Simulation summary

When TiAg (#12) is calculated with EAM (force field), the enthalpy of mixing ΔH_mix with respect to pure P63/mmc titanium and P63/mmc silver is -9.801 meV/atom.